We ran r²SCAN on a neutral gallium vacancy in zirconium gallium antimonide Zr$_{10}$Ga$_{3}$Sb$_{3}$ (space group P$\bar{6}$2m) (pure-element reservoirs, 32-atom supercell) and found that its energy of formation is 3.83 eV. We ran r²SCAN on the (110) surface of Pb3S2I2 (space group C2/m) (12.3 Å film) and found that its electron affinity is 3.50 eV. When the scandium antimonide ScSb (space group P6$_{3}$/mmc) is calculated with WC, the D(E) averaged from about 0.2 eV below to about 0.2 eV above E$_{F}$ is 0.209 states/eV per atom. When the Fe-Ni compound Fe$_{4}$Ni$_{3}$ (space group P$\bar{1}$) is calculated with optB88-vdW, the D(E) averaged from about 0.4 eV below to about 0.4 eV above E$_{F}$ is 0.919 states/eV per atom, the spin polarisation near the Fermi level is -39.64 % and the largest on-site spin moment is 2.617 Bohr magnetons. When the Zn-Al compound ZnAl (space group P4/nmm) is calculated with HSE06, the calculated bandgap is 0.00 eV. When Ti5W (space group Cmmm) is calculated with r²SCAN, the V/N is 17.0 Å^3/atom. When a (111)-oriented surface of magnesium scandium nitride Mg$_{2}$Sc$_{6}$N (space group Fm$\bar{3}$m) (20.9 Å slab) is calculated with GAM, the work function is 3.89 eV. When neutral interstitial tellurium in BaFeO$_{6}$Te (space group P312) (27-site supercell) is calculated with PBEsol+SOC (remark: doubtful: the moment doesn't fit the electron count, so bands are partly filled on this k-mesh), the total magnetization of the cell is 11.87 Bohr magnetons, the largest on-site spin moment is 3.427 Bohr magnetons and the maximum absolute local orbital moment is 0.074 Bohr magnetons. When the (100) surface of TbNi2P2 (space group I4/mmm) (7.7 Å film) is calculated with HSE06, the work function is 3.86 eV. When a hafnium atom occupying a titanium lattice site in Ti-Mn-Ga compound TiMnGa$_{4}$ (space group P4/mmm) (substituted fraction x = 1/4) is calculated with r²SCAN+rVV10, the substitutional energy is 0.67 eV. We ran r²SCAN on the cadmium lead sulfide CdPbS$_{2}$ (space group C2/m) and found that its arithmetic mean of the Voigt and Reuss shear moduli is 28.33 GPa, its VRH Young's modulus is 74.19 GPa, its ν (Hill average) is 0.309, its polycrystalline longitudinal sound velocity is 3.886 km s⁻¹, its S-wave velocity of the polycrystalline material is 2.043 km s⁻¹ and its elastic Debye temperature θ$_{D}$ is 237.6 K. We ran LAK on a (0001)-oriented surface of rhombohedral In$_{2}$O$_{3}$ (7.3 Å slab) and found that its calculated minimum vertical band gap is 2.248 eV. In the lab, bulk In2O3 (Ia-3) shows a band gap of 2.7 eV. When a (100)-oriented surface of nickel antimonide Ni$_{3}$Sb (space group I4/mmm) (3.7 Å slab) is calculated with r²SCAN, the work function is 4.55 eV. When a mercury atom occupying an aluminum lattice site in Ti-Au-Al compound TiAuAl (space group F$\bar{4}$3m) (substituted fraction x = 1/8) is calculated with PET-OMat-S (machine-learned potential), the substitutional energy is 1.35 eV. When a neutral Zn-on-Hg antisite in HgZnS2 (space group R3m) (28-atom cell) is calculated with TM, the calculated largest spacing between adjacent energy levels near the Fermi level is 0.685 eV and the calculated energy separation between the highest filled and lowest empty states is 0.685 eV. We ran r²SCAN on a (100)-oriented surface of potassium phosphide KP (space group P2$_{1}$2$_{1}$2$_{1}$) (9.0 Å slab) and found that its calculated bandgap is 0.21 eV. We ran r²SCAN on a (100)-oriented surface of lanthanum nickel germanide LaNiGe$_{3}$ (space group I4mm) (8.7 Å slab) and found that its γ$_{surf}$ is 0.87 J/m². We ran HSE12s on the potassium indium bromide K$_{4}$InBr$_{5}$ (space group I4/m) and found that its calculated bandgap is 3.69 eV. We ran PBEsol on Er substituting for Th in Mg2Th (space group Fd-3m) (1 in 8) and found that its lattice constant a is 8.467 Å, its mean dopant–neighbour distance over the 16 closest atoms is 3.559 Å and its atomic volume change ΔΩ/Ω$_{0}$ is 0.245 %. When the magnesium tantalum nitride Mg$_{2}$TaN$_{3}$ (space group Cmc2$_{1}$) is calculated with optB86b-vdW, the calculated minimum vertical band gap is 3.205 eV. We ran HISS on a neutral mercury-on-tellurium antisite in CdHg$_{2}$SeTe$_{2}$ (space group I$\bar{4}$m2) (30-site supercell) and found that its calculated largest spacing between adjacent energy levels near the Fermi level is 0.923 eV and its calculated energy separation between the highest filled and lowest empty states is 0.923 eV. When a neutral palladium vacancy (site 3 of 3) in Ca-Pd-Ag compound Ca$_{6}$Pd$_{5}$Ag (space group Cmmm) (pure-element reservoirs, 36-atom supercell) is calculated with PBEsol, the energy of formation is 1.12 eV. When a (11$\bar{2}$0)-oriented surface of silver gallium telluride AgGaTe$_{2}$ (space group R3m) (6.7 Å slab) is calculated with r²SCAN+SOC, the electron affinity is 4.58 eV. We ran vdW-DF2 on WRuNi2 (space group I-4m2) and found that its D(E) averaged from about 0.4 eV below to about 0.4 eV above E$_{F}$ is 0.953 states/eV per atom.